Computed values

Formula  Space group  Case  Theory  Remark  Electron band mass [m₀]
AuCu5I6  P3m1  -  DFT-PBEsol  -  0.13
Mo2SeTe3  P3m1, #156  biaxially strained by +0.75% in the (0001) plane  rev-vdW-DF2  doubtful  0.84